1. TiSb2O6F2 (space group P-3m1): G0W0+BSE binding energy Eb of the lowest-energy direct exciton 0.593 eV, BSE refractive index at 589 nm 2.176
2. MoTi4N5 (space group I4/mmm), on the lattice of HfTi4N5: SCAN electronic density of states near the Fermi level (within about 0.2 eV) 0.452 states/eV per atom
3. MgP2O6 (space group P-31m), on the lattice of MgAs2O6: DFT (r2SCAN) VRH shear modulus G 81.10 GPa, Hill Young's modulus EH 188.8 GPa, single-crystal elastic constant C11 307.5 GPa, single-crystal elastic constant C12 72.17 GPa, single-crystal elastic constant C13 -0.48 GPa
4. CTe2 (space group Pnma): r²SCAN+D3(BJ) mh* (harmonic average over directions) 0.619 m_0